First-principles data

According to evGW0@r2SCAN, ScGe2GaSeS4 in Cm (on the lattice of ScGe2SbSeS4) has a calculated band gap of 0.9 eV.

According to r2SCAN, orthorhombic Sc-Ru-Ga compound Sc2Ru3Ga in Cmmm (in the Sc2Ru3Sn lattice) has a density of states within about 0.2 eV of the Fermi level of 0.938 states/eV per atom, a Drude plasma energy (mean over directions) of 5.014 eV and a resistivity times mean free path, ρλ (mean over directions) of 9.229 10⁻¹⁶ Ω m².

At the HSEsol level, tetragonal ordered MgSe0.5Te0.5 in P4/mmm shows a calculated band gap of 1.4 eV.

According to r2SCAN, orthorhombic Ta-Nb-Cd-Ag compound TaNb5Cd3Ag in Amm2 has a volume of 19 Å³/atom.

At the r2SCAN+SOC level, tetragonal calcium silver silicide (CaAg3Si) in I4mm shows a volume of 20 Å³/atom.

At the HSE06 level, monoclinic Ba2SeSI2 in C2 shows a volume of 39 Å³/atom.

At the r2SCANh level, tetragonal magnesium cadmium zinc selenide (Mg2CdZnSe4) in P-4m2 ((110) in-plane biaxial strain of -1%) shows a calculated band gap of 2.8 eV.

According to sX-LDA, B2CSe in I-42d (on the lattice of B2CS) has a calculated band gap of 1.2 eV.

According to PBEsol, rhombohedral MgCN2 in R-3m has a volume of 11 Å³/atom.

According to PBEsol, triclinic Mg4Cd2TeSe5 in P1 has a longest distance from Mg to its first shell of neighbours of 2.758 Å.

According to HSE06, rhombohedral magnesium zirconium oxide (MgZrO3) in R32 has a calculated smallest direct gap of 5.162 eV.

According to optPBE-vdW, cubic lead sulfide (PbS2) in Fd-3m (remark: without LO-TO splitting) has a top optical phonon of 256 cm-1.

According to rVV10, trigonal Re3Se4Te2 in P-3m1 has an energy of formation of 0.2 eV/atom.

At the LDA level, tetragonal tantalum titanium germanide (TaTiGe) in I4/mmm (remark: doubtful: it includes the strain energy of another functional's geometry) shows an energy of formation of -0.5 eV/atom.

According to WC, orthorhombic rhenium iron boride (ReFeB2) in Amm2 has a density of states within about 0.2 eV of the Fermi level of 0.627 states/eV per atom, a mean Fermi velocity of 3.280 10⁵ m/s, a spin polarisation near the Fermi level of -38.77 % and a largest spin moment on one atom of 1.463 μB.

At the LDA level, K2AlTlTe4 in I-42m shows a lowest optical phonon at the zone centre (negative if imaginary) of 40.19 cm⁻¹.